crystal & symmetry & case & functional & density of states within about 0.4 eV of the Fermi energy [states/eV per atom] \\
\hline
NiCu15 & P-6m2 & neutral H interstitial, 48-atom cell & DFT-r2SCAN & 0.330 \\
Sr4CdCuP2As2 & Cm & - & BEEF-vdW & 0.394 \\